At the HSE06 level, In4Ga2Al2Sb3As5 (space group Amm2) (remark: doubtful: it includes the strain energy of another functional's geometry) shows an energy of mixing from In2GaAlSb4 and In2GaAlAs4 in the Pmm2 structure of 21.17 meV/atom.